Computed values

Ba2H3NO6 in P-62m; GW (G0W0 from PBE); theoretical VBM–CBM gap: 5.8 eV